Computed values

- La16MnIr7O48 [P-1]: r2SCAN ΔHf -2.5 eV atom⁻¹
- Hf-W-Re compound Hf2W3Re [R-3m, No. 166], (10-17) face: r2SCAN surface energy σ 3.4 J/m2
- Ni3Rh2 [Immm], (017) surface: r2SCAN work function 4.8 eV
- Ca3BiI3 (calcium bismuth iodide) [P21/m, No. 11]: r2SCAN+rVV10 ΔHf -1.6 eV atom⁻¹
- anatase TiO2 [I41/amd], (101) surface, slab: large: BEEF-vdW, on RPBE's structures BEEF-vdW adsorption energy of H2O -0.60 eV, BEEF-vdW adsorption energy of NH3 -0.87 eV, BEEF-vdW adsorption energy of H2O relative to that of NH3 0.27 eV
- Dy12Ti2Si10O41 [C2/m, No. 12], (310) face: r2SCAN surface energy σ 1.2 J/m2
- LaNi2Ir3 [P6/mmm], (21-32) surface, no spin: r2SCAN surface energy σ 2.2 J/m2
- Sc2Te2Se [Immm, No. 71]: r2SCAN ΔHf -1.6 eV atom⁻¹